## monoclinic hafnia, point defect Ir(Hf), charge +2, spin 3/2, about C1 symmetry, nucleus: Ir with 6 O at 1.86 to 2.01 Å, part of the defect and with the most spin
HSE06 results
remark: transition-metal guests' couplings missed their lab check; the ground state is unsure; much of the isotropic part may be the PAW potential's error; the PAW potential made test molecules' isotropic parts too large; the orbital term is left out, and may be large; the isotropic part lacks core polarization; in a test radical the isotropic part was over 25% off the all-electron value
¹⁹³Ir isotropic hyperfine parameter a: -70.8 MHz